DFT results

Compound & Space group & System & Functional & Electronic DOS in a window of about ±0.4 eV centered on the Fermi energy [states/eV per atom] \\
\hline
TiW4Ru5 & P4/mmm & Ta substituting for W (site 1 of 2), 25% Ta & DFT-PBEsol & 0.879 \\
AlB$_{3}$P$_{2}$Sb$_{2}$ & Cmm2 & silicon-on-phosphorus substitution ($\mathrm{Si_{P}}$), site fraction 1/8 & DFT-PBEsol & 0.129 \\
CN$_{2}$Nb$_{2}$V & I4/mmm & neutral antisite niobium on the vanadium sublattice ($\mathrm{Nb_{V}}$), 30-site supercell & DFT-r2SCAN & 0.477 \\
AuIn$_{5}$Ni$_{2}$Pd$_{2}$ & Pm & magnesium-on-indium substitution ($\mathrm{Mg_{In}}$) (next to 1 Au, 5 In, 3 Ni and 2 Pd), dopant: Mg, 20% & DFT-PBEsol & 0.449 \\